DFT results

formula  system  functional  remark  mean bond length from Ag to ammonia [Å]  number of hydrogen bonds donated to the outer waters  number of hydrogen bonds accepted from the outer waters
aqueous [Ag(NH3)4]⁺ ion  four-coordinate tetrahedral, total spin 0  B3LYP-D4/C-PCM with 12 explicit outer waters  a species often fell apart among outer waters  2.385  4  0.00